We ran LDA on monoclinic GaIn5NAs5 [Cm, #8] and found that its DOS within ~0.4 eV of EF is 0.135 states/eV per atom. When W2Zr2S5Se3 [P3m1] is calculated with r2SCAN+rVV10, the DOS within ~0.4 eV of EF is 0.314 states/eV per atom. We ran HSE on monoclinic Mo2W6Nb3 [C2/m, #12] (lattice fixed to that of V3W6Mo2) and found that its DOS within ~0.4 eV of EF is 0.336 states/eV per atom. We ran HSEsol on tetragonal Ru2V2Ti2ZrHf [P-4m2, #115] and found that its DOS within ~0.4 eV of EF is 0.431 states/eV per atom and its largest on-site spin moment is 2.477 μ_B. We ran GGA-PBEsol on NbPdSi [Pnma] (+2% uniaxial strain along [100]) and found that its DOS within ~0.4 eV of EF is 0.556 states/eV per atom, its energy relative to the unstrained structure is 3.481 meV per atom and its σ (uniaxial, tension positive) is 3.769 GPa. When Pt2PdFe9 [P4/mmm] (-0.5% uniaxial strain along [001]) is calculated with TM, the DOS within ~0.4 eV of EF is 1.024 states/eV per atom, the near-EF spin polarization is -54.85 % and the largest on-site spin moment is 2.700 μ_B. When rhombohedral Al9NiMoTa [R3, #146] (pressurized to 5 GPa) is calculated with GGA-PBEsol, the DOS within ~0.4 eV of EF is 0.453 states/eV per atom. When rhombohedral Ge5Se6 [R-3m, #166] (lattice fixed to that of Sn5Se6) is calculated with rev-vdW-DF2, the DOS within ~0.4 eV of EF is 0.490 states/eV per atom. We ran HSE12s+SOC on monoclinic Bi2Sc6SbTe3 [C2/m, #12] (biaxial ε∥ = -3%, (001) plane) and found that its DOS within ~0.4 eV of EF is 0.442 states/eV per atom. We ran MS1 on rhombohedral InSb4Al2N7 [R3m, #160] and found that its DOS within ~0.4 eV of EF is 0.263 states/eV per atom. We ran GGA-PBEsol on tetragonal Sn3Gd [P4/mmm, #123] (under uniaxial strain of -1.5% in the [110] direction) and found that its DOS within ~0.4 eV of EF is 0.855 states/eV per atom, its largest on-site spin moment is 6.949 μ_B, its energy relative to the unstrained structure is 1.132 meV per atom and its σ (uniaxial, tension positive) is -1.041 GPa. When orthorhombic Nb4Ti2ZrHfGe4 [Amm2, #38] (under uniaxial strain of +1% in the [100] direction) is calculated with vdW-DF2, the DOS within ~0.4 eV of EF is 0.587 states/eV per atom. We ran MS-B86bl on rhombohedral Ni9GdMg2 [R-3m, #166] and found that its DOS within ~0.4 eV of EF is 0.925 states/eV per atom, its near-EF spin polarization is -30.20 % and its largest on-site spin moment is 6.827 μ_B. We ran HSE on Pt2CoPdNi4Si4 [Amm2] and found that its DOS within ~0.4 eV of EF is 0.199 states/eV per atom. When Ti2Ag [Cmcm] is calculated with HSE, the DOS within ~0.4 eV of EF is 0.653 states/eV per atom, the near-EF spin polarization is -7.13 % and the largest on-site spin moment is 0.907 μ_B. We ran AM05 on orthorhombic titanium(II) telluride [Cmcm, #63] and found that its DOS within ~0.4 eV of EF is 0.766 states/eV per atom.